Calculations on tetragonal P42/nmc HfO2 with Si substituting 6.25% of the cations (clamped to the polar phase's (001) plane at 0% biaxial strain, in its own lowest orientation, one quasi-random Hf30Si2O64 cell) with HSE06 on r²SCAN+rVV10 geometries (remark: the same calculation in r2SCAN+rVV10 missed its lab check; the tetragonal cell is distorted, and is tetragonal only on average) yield an energy above the polar Pca2_1 film of -17.5 meV per formula unit.
With DFT (r2SCAN), we obtain for m-phase HfO2 (P21/c) with a cerium content of 6.25% of all cations (clamped to the polar phase's (001) plane at +2% biaxial strain, in its own lowest orientation, one quasi-random Hf30Ce2O64 cell) (remark: not checked against measurements) an energy above the polar Pca2_1 film of -78.8 meV per formula unit.